Calculated properties

otherwise H-covered Ge(001) with a (2×1) reconstruction, reaction SnH2* → Sn* + H2(g) (elimination from an adsorbed fragment; the group's H leaves with one of its own H atoms) bridging neighbouring atoms of two dimers in one row (Ge and Ge), 2.56 nm² surface cell
functional: r2SCAN+rVV10
remark: not checked against measurements
Ea: 1.56 eV
Eb,rev referenced to the adsorbed products: 1.15 eV

(101)-oriented alpha-cristobalite SiO2 with a silanol number of 4.9 OH/nm2 (all single silanols), reaction O-Al(OH)(OiPr)* + H2O → O-Al(OH)2* + iPrOH (co-reactant's ligand exchange; following O-H* + AlMe2(OiPr) → O-AlMe(OiPr)* + CH4 and then O-AlMe(OiPr)* + H2O → O-Al(OH)(OiPr)* + CH4; the grafted Al is bonded to one O and one OH of the surface), 1.63 nm² supercell
functional: RPBE//r2SCAN+rVV10
remark: r2SCAN+rVV10 missed its lab check on barriers
energy barrier relative to the adsorbed reactants: 0.25 eV
energy of the transition state with respect to the infinitely separated reactants: -0.35 eV
reverse activation barrier Ea,r with respect to the adsorbed products: 0.17 eV
overall energy barrier including desorption (largest rise from any state to a subsequent one): 0.41 eV

β-phase Si3N4(0001) at coverages of 6.0 NH2 nm⁻² and 6.0 NH nm⁻², reaction N-H* + N-Zr(C5H5)(NMe2)2* → (N)2Zr(C5H5)(NMe2)* + HNMe2 (later ligand exchange; following N-H* + ZrCp(NMe2)3 → N-Zr(C5H5)(NMe2)2* + HNMe2; the grafted Zr is bonded to one NH of the surface), 1.50 nm² supercell
functional: HSE06-D3(BJ)//r2SCAN+rVV10 with a ωB97M-V cluster correction
remark: r2SCAN+rVV10 missed its lab check on barriers; may be largely strain
Ea: 0.87 eV
reverse activation barrier Ea,r with respect to the adsorbed products: 1.00 eV

rutile SnO2(110), hydroxylated with 4.7 terminal OH/nm² and 4.7 bridging OH/nm², reaction OH* + EtOH → OEt* + H2O (surface group's replacement), 1.29 nm² surface cell
functional: RPBE//r2SCAN+rVV10
remark: not checked against measurements; a lower path may exist; sensitive to the slab's thickness
activation barrier relative to the adsorbed state: 0.89 eV
TS energy vs. separated reactants: 0.77 eV
Eb,rev referenced to the adsorbed products: 0.43 eV

hydrogen-terminated InN(000-1) surface, reaction GaH(g) + H* → GaH2* (insertion in a surface bond) at a surface N atom, H coverage of 3/4 monolayer, surface supercell of 1.30 nm²
functional: rev-vdW-DF2//r2SCAN+rVV10
remark: not checked against measurements
activation barrier relative to the adsorbed state: 1.23 eV
TS energy vs. separated reactants: -0.18 eV
reverse barrier: 1.06 eV

hydrogen-passivated Si0.5Ge0.5(100)-2×1 surface with a single H bonded to every dimer atom, etch step (*Ge)(*GeH)(*Si)Si(OH) + H2O(g) + H2O(g) → (*Ge)(*Si)Si(OH)2 + *GeH2 + H2O(g) (H2O breaking the Si-Ge dimer bond, with a second H2O as the proton's relay), reactant geometry at Si: r(Si–O) = 1.66, r(Si–Si) = 2.36, r(Si–Ge) = 2.40 and 2.46 Å, scissile bond 2.46 Å, A_cell = 1.22 nm²
functional: HSE06-D3(BJ)//r2SCAN+rVV10
remark: r2SCAN+rVV10 missed its lab check on barriers; one random arrangement of the alloy; the saddle may be that of another motion
activation barrier relative to the adsorbed reactants: 1.03 eV
ETS (relative to separated reactants): 0.17 eV
reverse activation barrier with respect to the adsorbed final state: 1.31 eV

Si(100)-(2×1):H with one H per dimer atom, etch step (*Si)2(*SiH)SiF + HF(g) → (*Si)(*SiH)SiF2 + *SiH (HF breaking the Si-Si back bond; doped with P; P in place of a subsurface Si, two bonds from the site), 1.18 nm² surface cell
functional: r2SCAN+rVV10
remark: this method missed its lab check on barriers; a state is metallic, and so sensitive to the k-mesh; for very heavy doping, and the dopant's effect is uncertain by about 0.1 eV
activation barrier relative to the adsorbed reactants: 1.57 eV
ETS (relative to separated reactants): 1.16 eV
reverse barrier: 1.87 eV

HfF4 in the amorphous phase, ligand transfer F* + Si(CH3)3(NMe2) → NMe2* + SiF(CH3)3, which hands NMe2 to a top Hf atom (originally bonded to 6 F), 1.39 nm² surface cell
functional: RPBE//r2SCAN+rVV10
remark: r2SCAN+rVV10 missed its lab check on barriers; one site of one small amorphous model
activation barrier relative to the adsorbed state: 1.39 eV
ETS relative to the separated reactants: 1.38 eV
reverse barrier height referenced to the adsorbed products: 0.85 eV
overall barrier including desorption (largest rise from any state to a later one): 1.39 eV